DFT results

hydroxylated α-cristobalite SiO₂(101) (single silanols, 4.9 OH/nm²), C atom (in C9H17HfN2O3; bonded to H, 2 C and Hf) of the adsorbed product of the step O-Hf(C5H5)(NMe2)2* + O3 → O-Hf(NMe2)2(C5H5O3)* (earlier: HfCp(NMe2)3 binds at O-H and loses NMe2 as HNMe2), 0.61 nm⁻² coverage
functional: r²SCAN ΔSCF on r²SCAN+rVV10 geometries
remark: not checked against measurements; the product may have lower forms
core-level C 1s binding-energy shift (relative to C bonded to H, 2 C and Hf in gaseous HfCp(NMe2)3): -0.90 eV
initial-state part of the C 1s shift (relative to C bonded to H, 2 C and Hf in gaseous HfCp(NMe2)3): -0.30 eV
final-state (screening) part of the C 1s shift (relative to C bonded to H, 2 C and Hf in gaseous HfCp(NMe2)3): -0.60 eV

bare α-Al2O3(0001), C atom (bonded to 2 F and 2 C; one of 4 alike) of intact adsorbed octafluorocyclobutane, coverage 0.73 per nm²
functional: r²SCAN ΔSCF on r²SCAN+rVV10 geometries
remark: not checked against measurements; less sure, as electrons probably drifted into a level that the hole pulls down
core-level C 1s binding-energy shift (relative to C bonded to 2 F and 2 C in gaseous C4F8): -0.05 eV
final-state (screening) part of the C 1s shift (relative to C bonded to 2 F and 2 C in gaseous C4F8): -0.76 eV

bare Mo(110) surface, C atom (in C8H10O2Ru; bonded to O and Ru, and to 3 Mo of the surface; one of 2 alike) of the adsorbed product of the step Ru(dmbd)(CO)3 → Ru(dmbd)(CO)2* + CO* (dmbd = 2,3-dimethylbutadiene), 0.89 nm⁻² coverage
functional: PBEsol ΔSCF on r²SCAN+rVV10 geometries
remark: not checked against measurements; the product may have lower forms
core-level C 1s binding-energy shift (relative to C bonded to O and Ru in gaseous Ru(dmbd)(CO)3, after adding the adsorbate-free surface's work function): -3.43 eV

Ru(0001) surface with a 1/4 ML p(2×2) oxygen adlayer in hcp hollow sites, C atom (bonded to 3 C and Ru; one of 2 alike) of intact adsorbed Ru(EtCp)2, 0.99 nm⁻² coverage
functional: PBEsol ΔSCF on r²SCAN+rVV10 geometries
remark: not checked against measurements; the hole is probably overscreened in this small cell
core-level C 1s binding-energy shift (relative to C bonded to 3 C and Ru in gaseous Ru(EtCp)2, after adding the adsorbate-free surface's work function): 0.00 eV